Compound  Symmetry  experimental value  Functional  Electron effective mass [m_e]
tetragonal BaBi2Sb2O9  I4/mmm  -  r2SCAN  0.43
K5AgBi2  R-3m  -  r2SCAN+rVV10  0.16
chalcopyrite ZnSiP2  -  electron mass 0.4 m_e (single crystal)  r2SCAN  0.37
Zn2SnO4  Pbam  Zn2SnO4 (Fd-3m): electron mass 0.23 m_e  r2SCAN  0.22